First-principles data

Q: What does r²SCAN give for HfWCSi [R3m] (pressurized to 5 GPa)?
A: The lattice constant a is 3.217 Å, the unit-cell parameter c is 18.61 Å, the D_calc is 12.02 g/cm³, the avg. NN distance rNN is 2.276 Å, the minimum distance from Hf to its nearest neighbors is 2.233 Å and the maximum distance from Hf to its first-shell neighbors is 2.233 Å.

Q: What does r²SCAN give for Y4IrS3 [Cmmm]?
A: The lattice constant a is 8.040 Å, the unit-cell parameter b is 11.30 Å, the unit-cell parameter c is 3.923 Å, the D_calc is 5.999 g/cm³ and the avg. NN distance rNN is 2.779 Å.

Q: What does r²SCAN give for Al2Ti2O7 [C2/c]?
A: The lattice constant a is 6.713 Å, the unit-cell parameter b is 7.957 Å, the unit-cell parameter c is 10.26 Å, the D_calc is 3.349 g/cm³, the avg. NN distance rNN is 1.786 Å and the β (conventional cell) is 108.8 °.

Q: What does HSE06+D3 give for CH4 [I-43m] (at 0.5 GPa) (remark: doubtful: two programs disagree under rVV10)?
A: The lattice constant a is 4.400 Å and the ΔV/V0 is -9.322 %.